tungsten(IV) sulfide in P2$_1$/c, #14, uniaxial [001] strain of -2%
functional: DFT (PBEsol)
remark: doubtful
longest distance from S to its first shell of neighbours: 2.697 Å

WNbS$_4$ in Cm, #8, (100)-plane biaxial strain: -1.2%
functional: PBE+D3(BJ)
longest distance from S to its first shell of neighbours: 2.453 Å
strain normal to the (100) plane: 0.333 %

HgMg$_3$STe$_3$ in Pmm2, #25
functional: DFT (PBEsol)
longest distance from S to its first shell of neighbours: 2.634 Å

zirconium trisulphide in P2$_1$/m, #11, (001)-plane biaxial strain: +1%
functional: r²SCAN+D3(BJ)
longest distance from S to its first shell of neighbours: 2.744 Å
strain normal to the (001) plane: -0.587 %

Zn6S2Se3Te in Cm, -2.4% uniaxial strain along [010]
functional: DFT (PBEsol)
longest distance from S to its first shell of neighbours: 2.345 Å
mean transverse strain: 0.707 %

HgCdSSe in Pmm2, #25
functional: DFT (r2SCAN)
longest distance from S to its first shell of neighbours: 2.586 Å

β-SnS in Cmcm, -1.2% uniaxial strain along [001]
functional: rev-vdW-DF2
longest distance from S to its first shell of neighbours: 2.899 Å
mean transverse strain: 0.359 %

demicheleite-(Br) (bismuth thiobromide), (100)-plane biaxial strain: -4.5%
functional: PBE+D3(BJ)
longest distance from S to its first shell of neighbours: 2.696 Å
strain normal to the (100) plane: 3.854 %